compound & space group & case & functional & result \\
\hline
Co & Fm-3m, cubic & boron interstitial defect, ferromagnetic state, most favorable site, B–Co coordination number 6 & RPBE & nearest B–Co separation 1.93 angstrom; shortest distance from B to any Co site of the undistorted host lattice 1.78 angstrom \\
B substituting for Si at the Σ3 (112)[1-10] symmetric tilt grain boundary in fluorite CoSi2 & - & 2.89 at/nm² of solute & r2SCAN meta-GGA & nearest-neighbour B–Co spacing (minimum) 1.96 angstrom; nearest-neighbour B–Si spacing (minimum) 2.32 angstrom; Q_Bader of solute B -0.25 e; Δδn (normal expansion, relative to clean GB) -0.16 angstrom \\